At the HSE06 level, O on C's site with added H near the interface of nitrided SiO2 on the polar faces of 4H-SiC (0.9 Å inside 4H-SiC at interface 1 with nitrided SiO2 (Si face, (0001))) (remark: one site in one model; a metastable level; this method missed its lab check) shows a transition level above valence band of 4H-SiC (+3/+2) of 0.91 eV, a transition level above valence band of 4H-SiC (+2/+1) of 0.52 eV, a transition level above valence band of 4H-SiC (+1/0) of 2.77 eV and a transition level above valence band of 4H-SiC (0/-1) of 2.75 eV.